compound  symmetry  system  theory  remark  result
TaW2Mo  #44  neutral W antisite on the Mo site, 36-atom cell  HSE06 hybrid DFT  -  density of states within about 0.4 eV of the Fermi energy 0.329 states/eV per atom
V6SiC3  P21/m  neutral V vacancy (site 3 of 6), 40-atom cell  r2SCAN meta-GGA  doubtful: the result may have an error that comes from the set-up or the analysis  average outward relaxation of the first-neighbor shell around the defect 0.082 Å
Ca3LaGe2  #26  (1 1 0) slab, 8.5 Å film  r2SCAN+D3(BJ)-ATM  -  WF 3.1 eV
Rb2ThSnS4  #10  neutral S vacancy (next to 2 Sn and 1 Th), 32-atom cell  r2SCAN meta-GGA  doubtful  calculated largest E_g near the Fermi energy 0.843 eV